Calculations on TaV2Ru (F-43m) with optB88-vdW yield an electronic density of states near the Fermi level (within about 0.2 eV) of 0.656 states/eV per atom and a mean Fermi speed of 4.430 10⁵ m/s.
With LDA, we obtain for orthorhombic AuCu (No. 51) an electronic density of states near the Fermi level (within about 0.2 eV) of 0.269 states/eV per atom and a mean Fermi speed of 10.69 10⁵ m/s.
Calculations on LaPt2AgSi2 (P-3m1) with HSE06 yield an electronic density of states near the Fermi level (within about 0.2 eV) of 0.424 states/eV per atom.
Calculations on tetragonal PtCoSi$_4$ (No. 123) (at 12 GPa) with PBEsol yield an electronic density of states near the Fermi level (within about 0.2 eV) of 0.204 states/eV per atom, a directionally averaged bare plasma frequency of 5.193 eV, a free-carrier plasma energy in the ab plane of 5.362 eV, a free-carrier plasma energy in the c direction of 4.836 eV, an orientationally averaged ρλ figure of merit of 15.74 10⁻¹⁶ Ω m² and a (ρλ)_ab of 15.32 10⁻¹⁶ Ω m².
Calculations on TaMoS3Te (P3m1) with HSE06+D3(BJ) yield an electronic density of states near the Fermi level (within about 0.2 eV) of 0.192 states/eV per atom, a spin polarisation near the Fermi level of -74.33 % and a largest atomic spin magnetic moment of 0.374 Bohr magnetons.
Calculations on WCo4Al3 (I4/mmm) (on the lattice of WRu4Al3) with HSE06 yield an electronic density of states near the Fermi level (within about 0.2 eV) of 0.349 states/eV per atom, a spin polarisation near the Fermi level of -9.68 % and a largest atomic spin magnetic moment of 1.467 Bohr magnetons.
Calculations on Pt4NiAu (P4/mmm) with PBEsol+SOC yield an electronic density of states near the Fermi level (within about 0.2 eV) of 1.220 states/eV per atom, a largest atomic spin magnetic moment of 0.574 Bohr magnetons and a maximum absolute site-resolved orbital moment m$_{orb}$ of 0.047 Bohr magnetons.
With HSE06, we obtain for VMoN (P31m) (on the lattice of TiMoN) an electronic density of states near the Fermi level (within about 0.2 eV) of 0.557 states/eV per atom.
Calculations on orthorhombic GaLa$_5$ (No. 65) with PBEsol (remark: doubtful: it relaxed to a cell whose proportions differ from the given one's by over 8%) yield an electronic density of states near the Fermi level (within about 0.2 eV) of 1.221 states/eV per atom, a Hill-averaged shear modulus G$_H$ of 16.89 GPa, a Young's modulus E in the Hill approximation of 42.22 GPa, a directionally averaged bare plasma frequency of 3.649 eV, an orientationally averaged ρλ figure of merit of 14.54 10⁻¹⁶ Ω m² and a Voigt-Reuss-Hill Poisson ratio ν$_{VRH}$ of 0.250.
Calculations on orthorhombic AgNb$_5$ (No. 65) (on the lattice of Nb5Cu) with r²SCAN yield an electronic density of states near the Fermi level (within about 0.2 eV) of 0.893 states/eV per atom.
With PBEsol, we obtain for orthorhombic Al$_4$RhRu$_3$ (No. 65) an electronic density of states near the Fermi level (within about 0.2 eV) of 0.672 states/eV per atom, a Hill-averaged shear modulus G$_H$ of 116.6 GPa, a Young's modulus E in the Hill approximation of 297.0 GPa, a Voigt-Reuss-Hill Poisson ratio ν$_{VRH}$ of 0.273, a longitudinal sound speed in the polycrystalline material of 6.788 km s⁻¹ and a v$_t$ (polycrystal) of 3.791 km s⁻¹.
Calculations on TiRuCoP2 (I-4m2) (on the lattice of ScRuCoP2) with AM05 yield an electronic density of states near the Fermi level (within about 0.2 eV) of 0.640 states/eV per atom.
Calculations on tetragonal Sc$_2$SbSe (No. 123) (on the lattice of Sc2AsSe) with WC+SOC yield an electronic density of states near the Fermi level (within about 0.2 eV) of 0.406 states/eV per atom and a mean Fermi speed of 5.981 10⁵ m/s.
Calculations on hexagonal PdSrSb (No. 187) (+3% uniaxial strain along [1-100]) with LDA yield an electronic density of states near the Fermi level (within about 0.2 eV) of 0.512 states/eV per atom, a mean Fermi speed of 5.707 10⁵ m/s, a ΔE vs. the undeformed cell of 6.589 meV/atom and a longitudinal stress in uniaxial tension (+) or compression (−) of 2.659 GPa.
With r²SCAN, we obtain for orthorhombic SnCdSTe (No. 25) an electronic density of states near the Fermi level (within about 0.2 eV) of 0.051 states/eV per atom.
With HISS, we obtain for tetragonal Al$_3$Au$_4$ (No. 139) (+1.8% shear strain between [110] and [001]) an electronic density of states near the Fermi level (within about 0.2 eV) of 0.092 states/eV per atom, a ΔE vs. the undeformed cell of 0.973 meV/atom and a shear stress component of 1.065 GPa.
With HSE06, we obtain for TaMoCN (Imm2) an electronic density of states near the Fermi level (within about 0.2 eV) of 0.040 states/eV per atom.
Calculations on tetragonal InNiAu$_2$ (No. 139) with optB88-vdW yield an electronic density of states near the Fermi level (within about 0.2 eV) of 0.504 states/eV per atom and a mean Fermi speed of 7.697 10⁵ m/s.
Calculations on tetragonal AuHf$_5$ (No. 123) with PBEsol yield an electronic density of states near the Fermi level (within about 0.2 eV) of 1.021 states/eV per atom, a Hill-averaged shear modulus G$_H$ of 54.50 GPa, a Young's modulus E in the Hill approximation of 142.1 GPa, an elastic tensor component C$_{11}$ of 199.4 GPa, an elastic tensor component C$_{12}$ of 59.82 GPa and an elastic tensor component C$_{13}$ of 100.8 GPa.
With r²SCAN, we obtain for SrCa2LaNi (P4/mmm) (-1.5% biaxial strain in the (100) plane) an electronic density of states near the Fermi level (within about 0.2 eV) of 0.722 states/eV per atom, a ΔE vs. the undeformed cell of 3.352 meV/atom and a mean biaxial stress (tension positive) of -1.008 GPa.
With PBEsol, we obtain for hexagonal GaW$_4$C$_2$As (No. 187) an electronic density of states near the Fermi level (within about 0.2 eV) of 0.534 states/eV per atom.
With r²SCAN, we obtain for cubic PbCoIrMn (No. 216) (at 12 GPa) an electronic density of states near the Fermi level (within about 0.2 eV) of 0.303 states/eV per atom, a mean Fermi speed of 6.527 10⁵ m/s, a spin polarisation near the Fermi level of 44.02 % and a largest atomic spin magnetic moment of 3.730 Bohr magnetons.
With HSE06, we obtain for tetragonal AgVZr (No. 129) (at 7.5 GPa) an electronic density of states near the Fermi level (within about 0.2 eV) of 0.586 states/eV per atom.
With r²SCAN, we obtain for orthorhombic CdY$_2$La (No. 25) (on the lattice of LaY2In) an electronic density of states near the Fermi level (within about 0.2 eV) of 1.312 states/eV per atom, a mean Fermi speed of 2.195 10⁵ m/s, a directionally averaged bare plasma frequency of 2.745 eV and an orientationally averaged ρλ figure of merit of 17.23 10⁻¹⁶ Ω m².